DFT results

a-SiO2 with an OH site density of 4.1 sites/nm², Mo(CO)6 adsorbed on a full inhibitor layer of CF3COOH (bound by CF3COOH + OH* → C2O2F3* + H2O; 3.4 per nm²), less one molecule per cell,, 1.45 nm² periodic slab model by transition-state theory on ωB97M-V//r²SCAN+rVV10 (remark: not checked against measurements; one patch of a glass that a learned potential made; the slab has a lower form; with estimated vibrations) => Arrhenius activation energy for molecular desorption (250 °C) 0.58 eV, 150 °C rate constant for desorption as the intact molecule, as log10(k/s⁻¹) 9.5, 250 °C rate constant for desorption as the intact molecule, as log10(k/s⁻¹) 10.9, 350 °C rate constant for desorption as the intact molecule, as log10(k/s⁻¹) 11.7
W(110) (clean surface), MoO2Cl2 adsorbed on a full inhibitor layer of acetic acid (bound by AcOH → C2H3O2* + ½ H2; 7.4 per nm²), less one molecule per cell,, 1.48 nm² periodic slab model by transition-state theory on rev-vdW-DF2//r²SCAN+rVV10 (remark: not checked against measurements; the inhibitors move aside, over an unknown barrier; with estimated vibrations) => Arrhenius activation energy for molecular desorption (400 °C) 0.82 eV, 250 °C rate constant for desorption as the intact molecule, as log10(k/s⁻¹) 10.1, 400 °C rate constant for desorption as the intact molecule, as log10(k/s⁻¹) 11.9, 550 °C rate constant for desorption as the intact molecule, as log10(k/s⁻¹) 13.0
a-Si3N4 with an areal density of 4.3 per nm² for NH2 and 4.3 per nm² for NH, H2 adsorbed on a full inhibitor layer of HCOOH (bound by HCOOH + NH2* → CHO2* + NH3; 4.3 per nm²), 1.16 nm² periodic slab model by transition-state theory on r²SCAN+rVV10 (remark: this method missed its lab check on layers' densities and losses; one patch of a glass that a learned potential made; the slab has a lower form) => Arrhenius activation energy for molecular desorption (250 °C) 0.01 eV, base-10 logarithm of the Arrhenius A factor for non-dissociative desorption in s⁻¹ at 250 °C 13.1, 250 °C rate constant for desorption as the intact molecule, as log10(k/s⁻¹) 13.0, 350 °C rate constant for desorption as the intact molecule, as log10(k/s⁻¹) 13.0, 450 °C rate constant for desorption as the intact molecule, as log10(k/s⁻¹) 13.0
a-Al2O3 with an OH site density of 7.2 sites/nm², Mo(C6H6)2 adsorbed on a full inhibitor layer of acetylacetone (enol) (bound by Hacac + OH* → C5H7O2* + H2O; 3.6 per nm²), less one molecule per cell,, 1.11 nm² periodic slab model by transition-state theory on rev-vdW-DF2//r²SCAN+rVV10 (remark: not checked against measurements; a structure isn't fully relaxed; one patch of a glass that a learned potential made; the slab has a lower form; with estimated vibrations) => Arrhenius activation energy for molecular desorption (250 °C) 0.38 eV, 150 °C rate constant for desorption as the intact molecule, as log10(k/s⁻¹) 11.9, 250 °C rate constant for desorption as the intact molecule, as log10(k/s⁻¹) 12.8
bare Ru(0001), RuO4 adsorbed on a full inhibitor layer of ethanethiol (bound by EtSH → C2H5S* + ½ H2; 6.3 per nm²), 1.57 nm² cell by transition-state theory on rev-vdW-DF2//r²SCAN+rVV10 (remark: not checked against measurements; each molecule is taken to wait as the bound ion; it binds more strongly between the inhibitors; the adsorbed precursor is ionized, so this holds only at about one per cell; with estimated vibrations) => Arrhenius activation energy for molecular desorption (250 °C) 0.93 eV, 150 °C rate constant for desorption as the intact molecule, as log10(k/s⁻¹) 4.4, 250 °C rate constant for desorption as the intact molecule, as log10(k/s⁻¹) 6.5, 350 °C rate constant for desorption as the intact molecule, as log10(k/s⁻¹) 7.9